We ran r²SCAN+rVV10 on C2H10AlN (space group P21/c) and found that its energy spacing of the two uppermost valence bands is 0.09 eV.